Simulation summary

AgNbO3 (Cmcm), (001) surface plane
functional: HSE06, as a correction to r2SCAN+rVV10
remark: about 0.4 eV more on a face of like energy; a learned potential puts a cut that couldn't be used 0.21 J/m² lower; the crystal distorts in a learned potential
ionization energy I from DFT-HSE06: 6.45 eV
electron affinity χ calculated with HSE06: 4.09 eV

Ti3SiC2 (P63/mmc)
functional: r2SCAN
bulk elastic modulus: 193 GPa
observed: bulk modulus 206 GPa (MAX phase)

Sc2RuHg (Fm-3m), neutral V_Sc, Sc-rich growth conditions
functional: r2SCAN
E_form: 2.21 eV

MgAlON (R3m), (11-20) surface plane
functional: r2SCAN+rVV10
ionisation energy: 4.83 eV

Nb5In (C2/m), (310) surface plane
functional: r2SCAN
specific surface energy: 1.95 J m⁻²

ErAlGeO5 (Pbam)
functional: the study of doping limits (r2SCAN, against HSE06's band edges)
n-type doping limit below the conduction band minimum: 2.00 eV
E_F − E_V at the p-type doping limit: 1.96 eV

CaMg2Pt (Cmcm)
functional: r2SCAN+rVV10
calculated bandgap energy: 0.00 eV

Ba2ZnS3 (Pnma)
functional: r2SCAN
hydrogenic donor ionization energy E_D: 80.4 meV
effective donor Bohr radius a_D: 7.3 Å
effective static dielectric constant seen by a point charge: 12.6

TbAg8Al4 (I4/mmm), (310) surface plane
functional: r2SCAN
specific surface energy: 1.23 J m⁻²

Co4Ga3Sn (R-3m)
functional: r2SCAN
enthalpy of formation: -0.05 eV/atom

Cr2B (Fddd), (011) surface plane, spin-paired calculation
functional: r2SCAN
specific surface energy: 3.59 J m⁻²

Zn3Ga2Ge3N8 (P-4)
functional: r2SCAN
magnetization M: 0.00 μ_B/atom

calcite-type CoCO3
functional: r2SCAN
calculated bandgap energy: 1.55 eV

AgZnGaTe3 (Cm)
functional: derived from HSE06, and from the study of doping limits (r2SCAN+rVV10, against HSE06's band edges)
Fermi energy range ΔE_F between the two doping limits: 0.73 eV

AgZn2BO4 (I-42m)
functional: r2SCAN+rVV10
magnetization M: 0.00 μ_B/atom

LaThSb2Te2 (P4/nmm)
functional: r2SCAN+rVV10
mean atomic volume: 30.5 Å³/atom